DFT results

Crystal; System; Functional; Remark; Result
non-crystalline SiO2 with 4.1 surface OH groups per square nanometer; reaction O-H* + SiMe2(nBu)(NMe2) → O-SiMe2(nBu)* + HNMe2 (SiMe2(nBu)(NMe2) = butyl(dimethylamino)dimethylsilane), 1.45 nm² supercell; r2SCAN+rVV10; "this method missed its lab check on barriers; one patch of a glass that a learned potential made; the slab has a lower form"; "activation barrier relative to the adsorbed state 0.55 eV; ΔE‡ relative to the separated reactants -0.66 eV"
Si(111), with one H on each top Si atom; etch step (*Si)SiCl3 + HCl(g) → *SiH + SiCl4(g) (HCl breaking the last Si-Si back bond), 1.15 nm² cell; r2SCAN+rVV10; this method missed its lab check on barriers; "Ea from the adsorbed state 2.11 eV; saddle-point energy relative to the separated reactants 1.92 eV; reverse activation energy from the adsorbed products 2.62 eV; overall activation barrier including product desorption (maximum energy increase from any state to a subsequent one) 2.11 eV"